Calculated properties

Calculations on a free-standing (111) film of 6 cation layers cut from polar orthorhombic (Pca21) HfO2 (polar axis c, 1×2 cell, with 2 × (OH⁻ added on the positive face and H⁺ added on the negative face), doped with 2 Y for Hf and 1 O vacancy per 90 Å² cell, dopants in the outermost cation layer at the polarization's negative face) with r2SCAN on r2SCAN+rVV10 geometries (remark: the same calculation in r2SCAN+rVV10 missed its lab check) yield an yttrium segregation energy with respect to the slab center (negative values favor segregation) of -1.306 eV per Y.